According to DFT (PBEsol), LaYbH2O4 (space group Pm) has a mean electronic dielectric constant ε∞ of 3.913 and a direction-averaged n(0) of 1.978.
According to N12, the lead zinc telluride PbZnTe2 (space group R3m) (remark: doubtful) has a mean electronic dielectric constant ε∞ of 9.854 and a direction-averaged n(0) of 3.139.